DFT results

* BaRuAs (space group P4/nmm): HSE mean atomic volume 28.9 Å³/atom